Calculated properties

crystal; system; method; remark; result
clean W(110) surface; "reaction [C7H5O2]* + Hf(NMe2)4 → NMe2* + [C7H5O2]Hf(NMe2)3* (Hf(NMe2)4 = tetrakis(dimethylamido)hafnium) at a full inhibitor layer of benzoic acid (bound by PhCOOH → C7H5O2* + ½ H2; 2.0 per nm²), simulation cell cross-section 1.48 nm²"; rev-vdW-DF2//r2SCAN+rVV10; not checked against measurements; "transition-state energy (relative to the separated reactants) 1.82 eV; activation barrier (from the adsorbed state) 2.58 eV; reaction energy (from the separated reactants to the adsorbed products) -0.06 eV"
amorphous HfO2 with 6.7 OH per nm²; "reaction Hf(NMe2)4 → HfC8H24N4(H)* (in which the surface's O-H bond parts, with what it took from the surface in brackets; Hf(NMe2)4 = tetrakis(dimethylamido)hafnium) at a full inhibitor layer of 1-octanethiol (bound by OctSH + OH* → C8H17S* + H2O; 4.2 per nm²), less one molecule per cell,, 1.19 nm² cell"; HSE06-D3(BJ)//r2SCAN+rVV10; "not checked against measurements; from a constrained structure, not a true saddle; one patch of a glass that a learned potential made; the top may be a constrained point on the way into the layer"; "transition-state energy (relative to the separated reactants) -0.12 eV; activation barrier (from the adsorbed state) 0.64 eV"
a-SiO2 with a surface OH coverage of 4.1 per nm²; "reaction O-H* + RuCpEt(CO)2 → O-Ru(C5H5)(CO)2* + C2H6 (RuCpEt(CO)2 = dicarbonyl(cyclopentadienyl)(ethyl)ruthenium) at a full inhibitor layer of acetic acid (bound by AcOH + OH* → C2H3O2* + H2O; 3.4 per nm²), simulation cell cross-section 1.45 nm²"; optB88-vdW//r2SCAN+rVV10; "not checked against measurements; a spectator ligand has slipped on or left its metal; one patch of a glass that a learned potential made; the slab has a lower form"; reaction energy (from the separated reactants to the adsorbed products) 0.19 eV
pristine (100) surface of TiN; "MoO2Cl2 adsorbed on a full inhibitor layer of butanoic acid (bound by nPrCOOH → C4H7O2* + ½ H2; 5.6 per nm²), simulation cell cross-section 1.78 nm²"; transition-state theory on r2SCAN+rVV10; "not checked against measurements; the adsorbed precursor is ionized, so this holds only at about one per cell; with estimated vibrations"; "Arrhenius activation energy of molecular desorption (400 °C) 0.64 eV; log10 of the prefactor of molecular desorption in s⁻¹ (400 °C) 16.4; log10 of the rate constant of molecular desorption in s⁻¹ (250 °C) 10.2; log10 of the rate constant of molecular desorption in s⁻¹ (400 °C) 11.6; log10 of the rate constant of molecular desorption in s⁻¹ (550 °C) 12.5"
hydroxyl-covered wurtzite ZnO(0001) (bridging OH coverage 5.6 nm⁻²); reaction O-H* + Hf(NEtMe)4 → O-Hf(NEtMe)3* + HNEtMe (Hf(NEtMe)4 = tetrakis(ethylmethylamido)hafnium), simulation cell cross-section 1.08 nm²; HSE06-D3(BJ)//r2SCAN+rVV10; "r2SCAN+rVV10 missed its lab check on barriers; crowded by its periodic images; includes a rearrangement of the surface; other bonds change too; the polar slab has an unscreened field"; activation barrier (from the adsorbed state) 0.62 eV
bare Ru(0001) versus hydroxylated rutile SnO2(110), with 4.7 terminal OH and 4.7 bridging OH per nm²; initial uptake of tricarbonyl(trimethylenemethane)ruthenium with no inhibitor, p_precursor = 10 Pa; transition-state theory on r2SCAN+rVV10 (no better than guessing on published processes); "this method missed its lab check on sticking probabilities; first steps on ideal surfaces, not a film's selectivity; the limits are for a further step that takes 1 s or no time; this approach missed its lab check on selectivity; uptake on Ru(0001) may be too high"; "lower limit of log10 of the uptake rate on Ru(0001) over that on SnO2 (150 °C) 12.6; lower limit of log10 of the uptake rate on Ru(0001) over that on SnO2 (250 °C) 11.1; lower limit of log10 of the uptake rate on Ru(0001) over that on SnO2 (350 °C) 10.1; upper limit of log10 of the uptake rate on Ru(0001) over that on SnO2 (150 °C) 15.1; upper limit of log10 of the uptake rate on Ru(0001) over that on SnO2 (250 °C) 15.1; upper limit of log10 of the uptake rate on Ru(0001) over that on SnO2 (350 °C) 13.3"
amorphous Al2O3 with 7.2 OH per nm²; reaction O-H* + AsH3 → O-AsH2* + H2 (with that O pulled off the surface in the product's settled form, so that the unit has no bond to the surface), 1.11 nm² cell, gas at 10 Pa; transition-state theory on rev-vdW-DF2//r2SCAN+rVV10; "this method missed its lab check on sticking probabilities; a lower path may exist; a product has no bond to the surface, and might desorb; includes a surface proton's move; one patch of a glass that a learned potential made; the slab has a lower form"; "log10 of the net rate per site in s⁻¹, ignoring competing reactions (150 °C) -16.5; log10 of the net rate per site in s⁻¹, ignoring competing reactions (250 °C) -13.3; log10 of the net rate per site in s⁻¹, ignoring competing reactions (350 °C) -11.1; log10 of the net rate per site in s⁻¹, ignoring competing reactions (450 °C) -9.5"
clean Ru(0001) surface; "reaction [C2H3O2]* + Ru(cymene)(chd) → [C2H3O2]Ru(cymene)* + chd (Ru(cymene)(chd) = (1,3-cyclohexadiene)(p-cymene)ruthenium) at a full inhibitor layer of acetic acid (bound by AcOH → C2H3O2* + ½ H2; 7.6 per nm²), 1.57 nm² supercell, gas pressure 10 Pa"; transition-state theory on r2SCAN+rVV10; "not checked against measurements; a spectator ligand has slipped on or left its metal; from a constrained structure, not a true saddle; the constraint may raise the top; with estimated vibrations"; "log10 of the net rate per site in s⁻¹, ignoring competing reactions (150 °C) -33.4; log10 of the net rate per site in s⁻¹, ignoring competing reactions (250 °C) -26.9; log10 of the net rate per site in s⁻¹, ignoring competing reactions (350 °C) -22.8"
clean Cu(111) surface; "reaction 2 PC8H18O3* → PC8H18O2* + PC8H17O3* + HO* at a full inhibitor layer of octylphosphonic acid (bound by OctPO3H2 → PC8H18O3* + ½ H2; 5.4 per nm²), simulation cell cross-section 1.48 nm²"; rev-vdW-DF2//r2SCAN+rVV10; "r2SCAN+rVV10 missed its lab check on layers' densities and losses; other bonds change too; the products may lie far above their lowest places"; reaction energy (to the adsorbed products) 2.17 eV
bare cubic TaN(100), distorted; "reaction Ru(EtCp)2 → C14H17Ru* + H* (by C-H scission, with the H going to the surface's N; Ru(EtCp)2 = bis(ethylcyclopentadienyl)ruthenium), 1.54 nm² cell"; r2SCAN+rVV10; "a structure isn't fully relaxed; the ideal slab's distortion is peculiar to this cell"; "Bader charge of the reacting Ta atom at the transition state 1.82 e; Bader charge of the reacting N atom at the transition state -1.73 e; Bader charge of the reacting C atom at the transition state -0.46 e; Bader charge of the reacting H atom at the transition state 0.34 e"
a-MoO3 surface (4.1 OH nm⁻²) representing the native oxide of molybdenum; "reaction O-H* + MoCl5 → O-MoCl4* + HCl at a full inhibitor layer of (dimethylamino)trimethylsilane (bound by SiMe3(NMe2) + H* → SiC3H9* + C2H7N; 2.7 per nm²), simulation cell cross-section 1.46 nm²"; HSE06-D3(BJ)//r2SCAN+rVV10; "not checked against measurements; a product has no bond to the surface, and might desorb; a surface atom is drawn up, over an unknown barrier; an electron may have moved between the precursor and the surface; its electronic state is in doubt; may be too low, as electrons probably enter the slab's coarsely sampled conduction band; one patch of a glass that a learned potential made"; reaction energy (from the separated reactants to the separated products) -0.77 eV
clean Mo(110) surface; "reaction CoCp(CO)2 → C7H4CoO2* + H* (by C-H scission; CoCp(CO)2 = dicarbonyl(cyclopentadienyl)cobalt), simulation cell cross-section 1.12 nm²"; optB88-vdW//r2SCAN+rVV10; not checked against measurements; reaction energy (from the separated reactants to the adsorbed products) -4.11 eV
Si(100)-(2×1), with one H on each dimer atom, carrying the product of MoOF4 → MoOF4* (with new covalent bonds, with further changes of bonds); reaction MoF4(μ-O)* + H2 → MoHF3(μ-O)* + HF, 1.18 nm² supercell, gas pressure 10 Pa; transition-state theory on rev-vdW-DF2//r2SCAN+rVV10; "not checked against measurements; a higher saddle may lie on the way; other bonds change too; the precursor's own reaction is doubtful; the saddle may be that of another motion"; "Arrhenius activation energy of the reaction from the adsorbed state (250 °C) 0.75 eV; log10 of the rate constant of the reaction from the adsorbed state in s⁻¹ (250 °C) 6.5; log10 of the reverse rate constant in s⁻¹ (250 °C) 12.6; log10 of the reaction probability per collision (250 °C) -7.9"
a-Si2N2O with NH2, OH and NH surface densities of 1.7, 3.4 and 3.4 nm⁻²; reaction O-H* + Hf(MeCp)2Me(OMe) → O-Hf(MeCp)2Me* + MeOH (Hf(MeCp)2Me(OMe) = methoxo(methyl)bis(methylcyclopentadienyl)hafnium), simulation cell cross-section 1.18 nm²; optB88-vdW//r2SCAN+rVV10; "r2SCAN+rVV10 missed its lab check on barriers; its edge-sharing tetrahedra may be unusually reactive; one patch of a glass that a learned potential made; the slab has a lower form"; "activation barrier (from the adsorbed state) 0.70 eV; transition-state energy (relative to the separated reactants) -0.68 eV"